compound, space group, case, functional, calculated smallest direct gap [eV]
Pb2CdI6, P-31m, under an applied pressure of 1.5 GPa, r2SCAN+D3(BJ), 2.819